When an ordered monolayer of the phosphonic acid C6H6F9O3P (R-PO(OH)2 → RPO3H* + H*, R = 1H,1H,2H,2H-perfluorohexyl, H* on a surface anion) on adsorbate-free α-Al2O3(0001) (coverage 2.04 molecules nm⁻², 2 per surface cell) is calculated with r2SCAN+rVV10 on rev-vdW-DF2 geometries (remark: not checked against measurements; protons moved, so the layer isn't quite the equation's product; includes a rearrangement of the surface), the reaction energy per molecule relative to the uncoated surface and gas-phase molecules (negative = favorable) is -4.77 eV. We ran HSE06 (partly with r2SCAN force constants) + T-matrix on titanium substituting for boron in c-BN (defect charge of +1) (remark: not checked against measurements; the defect's scattering is probably a little low; a weak resonance can come from the cell's size; from a small supercell, whose images affect the defect strongly) and found that its frequency of resonant phonon scattering is 6.6 THz. When an O atom (bonded to 2 In and 1 Ga; 3.42 Å from the defect) at an O vacancy holding one H (charge -1; as H on metal; the missing O was bonded to 1 In and 2 Zn; nearest metals In at 1.7 Å, Zn at 1.8 Å, Zn at 1.9 Å, Zn at 2.5 Å and Zn at 3.2 Å) in amorphous InGaZnO4 of low density (5.24 g/cm³) is calculated with r2SCAN (remark: such values missed their lab check; a learned potential made the glass; metals trap two of the electrons, and in HSE06 such forms are almost never as stable as charge +1), the ¹⁷O quadrupole coupling constant (C_Q) is 5.54 MHz and the EFG tensor asymmetry is 0.60. We ran r2SCAN+rVV10 on r2SCAN geometries on the recoil ejection of O from the surface of fluorinated monoclinic HfO2(001), with 7.6 bridging F per nm² (kick along the outward normal to the O atom, which has 2 O-Hf bonds to the surface and lies 0.21 Å below the highest atom, 1.06 nm² cell at 0 K) (remark: not checked against measurements) and found that its energy to remove a neutral O atom to infinity without relaxation is 9.86 eV. We ran RPBE + harmonic transition-state theory on rescaled r2SCAN geometries and vibrations on Cl migration by the interstitial mechanism in Mo (space group Im-3m) (under 1 bar of Cl2, as if the solution stayed dilute and no compound formed) (remark: not checked against measurements) and found that its log₁₀ of the permeability Φ (atoms m⁻¹ s⁻¹) at 100 °C is -69.7, its log₁₀ of the permeability Φ (atoms m⁻¹ s⁻¹) at 400 °C is -30.9 and its log₁₀ of the permeability Φ (atoms m⁻¹ s⁻¹) at 800 °C is -12.9. We ran r2SCAN+rVV10 on an N atom (bonded to 3 C, and to Ru of the surface; one of 2 alike) of intact adsorbed 1,3-dimethylimidazol-2-ylidene on bare Ru(0001) (coverage 0.99 per nm²) and found that its N–C bond length is 1.46 angstrom, its N–Ru(surf) bond length is 2.07 angstrom and its Δz above the uppermost heavy atom of the adsorbate-free surface is 2.0 angstrom. When ZrCuSiP (space group P4/nmm, No. 129) (at the r2SCAN equilibrium geometry) is calculated with r2SCAN, the average carrier speed at the Fermi level is 6.97 ×10⁵ m/s. We ran harmonic transition-state theory on optB88-vdW//rev-vdW-DF2 on the reaction Nb(CH3O)2* → Nb(CH3O)* + CH3O* on Si-terminated NbSi2(10-12) (remark: the same calculation in rev-vdW-DF2 missed its lab check on barriers; the saddle has no imaginary mode on a rigid slab) and found that its log10 of the forward rate constant in s⁻¹ at 200 °C is 11.6, its log10 of the forward rate constant in s⁻¹ at 300 °C is 11.8, its log10 of the forward rate constant in s⁻¹ at 400 °C is 12.0 and its log10 of the reverse reaction rate per site in s⁻¹ at unit coverages and 300 °C is 9.1. We ran DD-PBE0 on two H trapped at one O vacancy in amorphous Ga–Zn–O with an Ga:Zn cation ratio of 5:1 (remark: a learned potential made the glass; not checked against measurements) and found that its SD over sites of the vacancy-filling reaction energy per H atom, H2 gas as source, charge 0 before and 0 after filling, E_F = E_CBM is 0.31 eV and its SD over sites of the vacancy-filling reaction energy per H atom, H2 gas as source, charge +2 before and 0 after filling, E_F = E_CBM is 0.34 eV. When the Si2H6* + F* → SiH3SiH2* + HF* step on the (110) surface of W is calculated with RPBE//rev-vdW-DF2 (remark: not checked against measurements; an adsorbate has partly split), the energy of reaction with all species adsorbed separately is 1.14 eV. When Co(CO)3(NO) on α-cristobalite SiO2(101) with 4.9 single silanols per nm² (0.61 intact molecules per nm²) is calculated with RPBE-D3//r2SCAN+rVV10 (remark: the same calculation in r2SCAN+rVV10 missed its lab check), the adsorption energy, defined as E(adsorbate/surface) − E(surface) − E(free adsorbate) is -0.40 eV. We ran RPBE//rev-vdW-DF2 on the CoCl2 adsorbate on Co(0001) (remark: the same calculation in rev-vdW-DF2 missed its lab check on binding energies) and found that its harmonic ΔG_ads at 200 °C, 10 Pa is -0.69 eV, its harmonic ΔG_ads at 300 °C, 10 Pa is -0.43 eV and its harmonic ΔG_ads at 400 °C, 10 Pa is -0.17 eV.